| Crystal | Symmetry | Case | Theory | Remark | Isotropic part of the ²⁹Si hyperfine tensor [MHz] | Axial component b of the ²⁹Si hyperfine tensor (A∥ = a + 2b) [MHz] |
|---|---|---|---|---|---|---|
| diamond cubic Si | #227 | Rh interstitial, charge 0, spin 1/2, about C2v symmetry, nucleus: Si with 4 Si at 2.34 to 2.36 Å, 4.84 Å from the atom with the most spin, mean of 2 alike | PBEsol on HSE06 geometries | not a gapped ground state in this method; sensitive to the k-mesh; the isotropic part lacks core polarization | 2.46 | 0.13 |
| β-Si3N4 | - | O-C pair (O_N–C_Si), charge -2, spin 1/2, on the N site with 3 Si at a mean 1.74 Å, about C1 symmetry, nucleus: Si with 4 N at 1.71 to 1.74 Å, 2.51 Å from the atom with the most spin | hybrid DFT (HSE06) | the isotropic part lacks core polarization | -63.1 | -3.78 |
| 4H-SiC | #186 | vacancy-vacancy pair (V_Si–V_C), 4H polytype, charge -3, spin 1/2, on the hexagonal site of C and the quasi-cubic site of Si, about Cs symmetry, nucleus: Si with 3 C at 1.90 to 1.95 Å, 3.06 Å from the atom with the most spin, mean of 2 alike | hybrid DFT (HSE06) | the isotropic part lacks core polarization | -60.3 | -9.76 |
| sinoite (Si2N2O) | - | vacancy-O pair (V_N–O_N), charge -1, spin 1/2, about C1 symmetry, nucleus: Si with 1 O at 1.68 Å, 2 N at 1.76 to 1.80 Å and 1 Si at 2.36 Å, 2.36 Å from the atom with the most spin | r2SCAN on HSE06 geometries | the isotropic part lacks core polarization | -142 | -18.0 |
| α-quartz SiO2 | #154 | O-H pair (O_i–H_i), charge 0, spin 1/2, about C1 symmetry, nucleus: Si with 5 O at 1.63 to 1.95 Å, 1.95 Å from the atom with the most spin | PBEsol on HSE06 geometries | the isotropic part lacks core polarization | 17.8 | -0.61 |
| wurtzite AlN | - | substitutional Si impurity at the N site, charge 0, spin 1/2, about C1 symmetry, nucleus: Si with 4 Al at 2.22 to 2.27 Å, part of the defect and with the most spin | r2SCAN on HSE06 geometries | the isotropic part lacks core polarization | -15.1 | -71.4 |
| zinc-blende SiGe | F-43m | interstitial H, an ordered alloy, charge 0, spin 1/2, about C3v symmetry, nucleus: Si with 1 H at 1.58 Å and 4 Ge at 2.39 to 2.75 Å, 2.75 Å from the atom with the most spin | PBEsol on HSE06 geometries | this charge is never the stable one; probably depends on the cell's size; sensitive to the k-mesh; rough, as it's sensitive to the k-mesh; the isotropic part lacks core polarization | -6.15 | -0.32 |